Simulation summary

## Bi3RuFe2O9 (C2/m)
BEEF-vdW results
magnetic moment: 0.62 μB per atom

## Fe2B3 (Cmcm)
SCAN+rVV10 results
magnetic moment: 0.78 μB per atom